Calculated properties

surface reaction CH2CH* + O* ⟶ C2H2* + OH* on the Mo(321) slab; rev-vdW-DF2; length of the breaking C-H bond in the transition state: 1.35 Å; hydrogen-oxygen distance in the activated complex (bond being formed): 1.34 Å; magnitude of the imaginary vibrational wavenumber at the saddle point, slab kept rigid: 1428 cm⁻¹; net atomic Bader charges summed over the adsorbate in the transition state: -1.95 e; E_ZPE(TS) − E_ZPE(IS): -0.12 eV
the reaction CH3CH2CHC* → CH2CH2CHC* + H* on Rh(211); rev-vdW-DF2; length of the breaking C-H bond in the transition state: 1.53 Å; magnitude of the imaginary vibrational wavenumber at the saddle point, slab kept rigid: 852 cm⁻¹; net atomic Bader charges summed over the adsorbate in the transition state: -0.36 e; E_ZPE(TS) − E_ZPE(IS): -0.14 eV
elementary step HCHO* + * → HCO* + H* on Ir(111); rev-vdW-DF2 (remark: the saddle is mainly another motion than the bond's breaking); length of the breaking C-H bond in the transition state: 1.15 Å; magnitude of the imaginary vibrational wavenumber at the saddle point, slab kept rigid: 167 cm⁻¹; net atomic Bader charges summed over the adsorbate in the transition state: -0.39 e; E_ZPE(TS) − E_ZPE(IS): -0.08 eV
the reaction CH3CHCH* → CH2CHCH* + H* on Ni-terminated δ-Ni2Si(100) (axes b < a < c); rev-vdW-DF2; length of the breaking C-H bond in the transition state: 1.52 Å; magnitude of the imaginary vibrational wavenumber at the saddle point, slab kept rigid: 889 cm⁻¹; net atomic Bader charges summed over the adsorbate in the transition state: -0.78 e; E_ZPE(TS) − E_ZPE(IS): -0.13 eV
elementary step C2H5* + * → CH3CH* + H* on Ni(111); rev-vdW-DF2; length of the breaking C-H bond in the transition state: 1.61 Å; magnitude of the imaginary vibrational wavenumber at the saddle point, slab kept rigid: 863 cm⁻¹; net atomic Bader charges summed over the adsorbate in the transition state: -0.31 e; E_ZPE(TS) − E_ZPE(IS): -0.14 eV
the reaction CH2C(O)CH2O* + O* → CH2C(O)CHO* + OH* on Cu(111); rev-vdW-DF2; length of the breaking C-H bond in the transition state: 1.34 Å; hydrogen-oxygen distance in the activated complex (bond being formed): 1.30 Å; magnitude of the imaginary vibrational wavenumber at the saddle point, slab kept rigid: 1387 cm⁻¹; net atomic Bader charges summed over the adsorbate in the transition state: -1.74 e; E_ZPE(TS) − E_ZPE(IS): -0.19 eV
surface reaction CH2CH* + O* ⟶ C2H2* + OH* on the Co(0001) slab; rev-vdW-DF2; length of the breaking C-H bond in the transition state: 1.44 Å; hydrogen-oxygen distance in the activated complex (bond being formed): 1.29 Å; magnitude of the imaginary vibrational wavenumber at the saddle point, slab kept rigid: 1514 cm⁻¹; net atomic Bader charges summed over the adsorbate in the transition state: -1.33 e; E_ZPE(TS) − E_ZPE(IS): -0.14 eV
reaction of adsorbed cyclo[C(CHCH3)CHCH(O)CHCH] with adsorbed O to adsorbed cyclo[C(CCH3)CHCH(O)CHCH] and OH on Ru(10-11); rev-vdW-DF2 (remark: a lower path, on which other bonds change too, may exist); length of the breaking C-H bond in the transition state: 1.60 Å; hydrogen-oxygen distance in the activated complex (bond being formed): 1.30 Å; magnitude of the imaginary vibrational wavenumber at the saddle point, slab kept rigid: 1573 cm⁻¹; net atomic Bader charges summed over the adsorbate in the transition state: -1.75 e; E_ZPE(TS) − E_ZPE(IS): -0.15 eV